First-principles data

Formula  System  Theory  Remark  Thermodynamic threshold (T = 0 K) [eV]
gas-phase electron-impact dissociative ionization e + SbHBr2 → SbBr2⁺ + H + 2e  -  CCSD(T)//ωB97X-D3(BJ)  not checked against measurements  10.65
EI fragmentation MoCl5(SH) + e⁻ → [SH]⁺ + MoCl5 + 2e⁻ (gas phase)  -  PBE0-D3(BJ)//ωB97X-D3(BJ)  not checked against measurements  11.11
gas-phase dissociative electron attachment e⁻ + InMeCl2 → InMeCl + Cl⁻  -  CCSD(T)//ωB97X-D3(BJ)  not checked against measurements  0.42
gas-phase electron-impact dissociative ionization e + MoO2Cl2(AsH3) → MoOCl2(AsH3)⁺ + O + 2e  -  r2SCAN-D4//ωB97X-D3(BJ)  not checked against measurements  13.20
gas-phase dissociative electron attachment e⁻ + NbO(OMe)2 → NbO(OMe)⁻ + OCH3  -  B2GP-PLYP-D3(BJ)//ωB97X-D3(BJ)  not checked against measurements; a ground state's spin is unsure  4.04
gas-phase dissociative electron attachment e⁻ + Ru(C2Me2)(CO)3 → Ru(C2Me2)(CO)2⁻ + CO  C2Me2: 2-butyne  PBE0-D3(BJ)//ωB97X-D3(BJ)  not checked against measurements  0.27
reaction CHF2O(g) + e⁻ → COF2⁻(g) + H(g)  parent molecule: difluoromethoxy radical  B2GP-PLYP-D3(BJ)//ωB97X-D3(BJ)  not checked against measurements  0.07
the gas-phase dissociative electron attachment e⁻ + AlH3(C2H4) → AlH2(C2H4)⁻ + H  -  B2GP-PLYP-D3(BJ)//ωB97X-D3(BJ)  not checked against measurements  1.42
reaction SiH3(CF3)(g) + e⁻ → SiH2(CF3)⁻(g) + H(g)  -  PBE0-D3(BJ)//ωB97X-D3(BJ)  not checked against measurements  1.66
gas-phase dissociative electron attachment e⁻ + AlMe2(OAc) → AlMe2⁻ + OAc  -  CCSD(T)//ωB97X-D3(BJ)  not checked against measurements  5.13
Cl⁺ fragment ion production via e⁻ + ReCl5 → ReCl4 + Cl⁺ + 2e⁻ in the gas phase  -  r2SCAN-D4//ωB97X-D3(BJ)  not checked against measurements  15.92
gas-phase electron-impact dissociative ionization e + NbOF2 → NbF2⁺ + O + 2e  -  PBE0-D3(BJ)//ωB97X-D3(BJ)  not checked against measurements  15.14
Br⁺ fragment ion production via e⁻ + CrOBr → CrO + Br⁺ + 2e⁻ in the gas phase  -  B2GP-PLYP-D3(BJ)//ωB97X-D3(BJ)  not checked against measurements; spin-contaminated  15.49
gas-phase ion-pair formation e⁻ + MeSH → CH2SH⁺ + H⁻ + e⁻  parent molecule: methanethiol  B2GP-PLYP-D3(BJ)//ωB97X-D3(BJ)  not checked against measurements  10.95
gas-phase electron-impact dissociative ionization e + Si(SiH3)Cl3 → Si(SiH3)Cl2⁺ + Cl + 2e  -  ωB97M-V//ωB97X-D3(BJ)  not checked against measurements  11.80
the gas-phase dissociative ionization e⁻ + Pt(CO)3(PH3) → Pt(CO)2(PH3)⁺ + CO + 2 e⁻  -  PBE0-D3(BJ)//ωB97X-D3(BJ)  not checked against measurements  8.54